Simulation summary

ZB GaN containing 25% magnesium and 12.5% niobium (cation basis) (σ = 0, single SQS configuration, Ga30Mg12Nb6N48) was studied in r2SCAN (remark: not checked against measurements), where its total energy relative to the wurtzite structure equals 59.5 meV per formula unit.
Within r2SCAN, a-InGaZnO (In:Ga:Zn = 3:1:1) with one O atom replaced by N (0 charge state, N coordinated by two Zn (1.92, 1.99 Å) and one In (2.09 Å)) (remark: a learned potential made the glass) is found to have a Bader charge of that N of -1.08 e.